Within HSE, Ta5B6 (Cmmm) (r2SCAN structure, axes a < c < b) is found to have a resistivity–mean free path product for transport along a, constant-λ approximation of 12.1 ×10⁻¹⁶ Ω m², a b-axis ρ₀λ figure of merit in the constant-mean-free-path approximation of 13.3 ×10⁻¹⁶ Ω m², a resistivity–mean free path product for transport along c, constant-λ approximation of 14.0 ×10⁻¹⁶ Ω m² and a resistivity scaling figure of merit ρλ (constant-λ approximation, from orientation-averaged σ) of 13.1 ×10⁻¹⁶ Ω m².
Within r2SCAN with spin–orbit coupling, B19 AuCd (Pmma) (remark: not checked against measurements) is found to have a resistivity–mean free path product for transport along a, constant-λ approximation of 9.01 ×10⁻¹⁶ Ω m², a b-axis ρ₀λ figure of merit in the constant-mean-free-path approximation of 9.50 ×10⁻¹⁶ Ω m², a resistivity–mean free path product for transport along c, constant-λ approximation of 9.86 ×10⁻¹⁶ Ω m² and a direction-averaged ρ₀λ product (constant mean free path approximation) of 9.45 ×10⁻¹⁶ Ω m².
Within HSE, In1 Pb3 Zr5 (P63/mcm) (r2SCAN structure) is found to have a resistivity–mean free path product for transport along a, constant-λ approximation of 37.8 ×10⁻¹⁶ Ω m², a resistivity–mean free path product for transport along c, constant-λ approximation of 15.3 ×10⁻¹⁶ Ω m² and a resistivity scaling figure of merit ρλ (constant-λ approximation, from orientation-averaged σ) of 25.4 ×10⁻¹⁶ Ω m².
CsCl-type IrGa (r2SCAN structure) was studied in GGA-PBEsol, where its resistivity–mean free path product, constant-λ approximation equals 17.6 ×10⁻¹⁶ Ω m².
Within r2SCAN with spin–orbit coupling, Au4 Zr1 (Pnma) (r2SCAN structure, axes b < a < c) is found to have a resistivity–mean free path product for transport along a, constant-λ approximation of 24.6 ×10⁻¹⁶ Ω m², a b-axis ρ₀λ figure of merit in the constant-mean-free-path approximation of 15.6 ×10⁻¹⁶ Ω m², a resistivity–mean free path product for transport along c, constant-λ approximation of 35.2 ×10⁻¹⁶ Ω m² and a resistivity scaling figure of merit ρλ (constant-λ approximation, from orientation-averaged σ) of 22.5 ×10⁻¹⁶ Ω m².
Within r²SCAN, Li3 Pb1 (Fm-3m) (r2SCAN structure) is found to have a resistivity–mean free path product, constant-λ approximation of 12.8 ×10⁻¹⁶ Ω m².
Pb1 Sr1 (Cmcm) (r2SCAN structure, axes c < a < b) was studied in HSE, where its resistivity–mean free path product for transport along a, constant-λ approximation equals 35.5 ×10⁻¹⁶ Ω m², its b-axis ρ₀λ figure of merit in the constant-mean-free-path approximation equals 63.0 ×10⁻¹⁶ Ω m², its resistivity–mean free path product for transport along c, constant-λ approximation equals 28.5 ×10⁻¹⁶ Ω m² and its resistivity scaling figure of merit ρλ (constant-λ approximation, from orientation-averaged σ) equals 37.9 ×10⁻¹⁶ Ω m².
Within GGA-PBEsol, Hg (Im-3m) (r2SCAN structure) (remark: the lattice has imaginary phonons at 295 K in one or more functionals) is found to have a resistivity–mean free path product, constant-λ approximation of 20.9 ×10⁻¹⁶ Ω m².